When RbLaSeTe [R3m] is calculated with LC-ωPBE, the calculated smallest direct gap is 7.588 eV.

We ran r2SCAN50 on AuAgCs$_{2}$Te$_{2}$ [P$\bar{6}$m2, hexagonal] (+1% uniaxial deformation along [0001], cell otherwise fixed) and found that its calculated smallest direct gap is 2.640 eV, its strain-induced change in total energy is 0.408 meV/atom and its uniaxial stress σ (positive in tension) is 0.359 GPa.